When the etch step (*Si)2(*SiBr)SiBr → (*Si)2SiBr2 + *Si (Br moving from its neighbour; once the site has reacted with 1 Br2) on bare Si(100)-p(2×2) buckled-dimer surface (1.18 nm² supercell) is calculated with r2SCAN+rVV10, the ZPE(TS) − ZPE(IS) is -0.04 eV.
We ran r2SCAN+rVV10 on the etch step (*O)3Si(NH2) + H2O(g) → (*O)3Si(OH) + NH3(g) (H2O replacing NH2) on SiO2(101) surface in the α-cristobalite phase with a silanol number of 4.9 OH/nm² (single silanols) (cell area 1.63 nm²) and found that its ZPE(TS) − ZPE(adsorbed reactant) is -0.11 eV, its zero-point energy correction to the TS energy with respect to the isolated reactants is 0.00 eV, its ZPE(adsorbed reactant state) − ZPE(separated reactants) is 0.11 eV and its zero-point energy correction to the reaction energy from separated reactants to separated products is 0.01 eV.